Simulation summary

## B2C6Ca [Cmcm]
r2SCAN results
formation energy from the elements: -0.2 eV per atom

## Co6YZr [R3m]
r2SCAN results
formation energy from the elements: -0.1 eV per atom

## AuI6K3 [P21/c]
r²SCAN+rVV10 results
formation energy from the elements: -1.0 eV per atom

## Zr2InN [P63/mmc]
r2SCAN results
formation energy from the elements: -1.2 eV per atom